Calculated properties

r2SCAN predicts that KAu4Sn2 (I4/mcm, #140) has a total magnetic moment per atom of 0.00 Bohr magnetons per atom.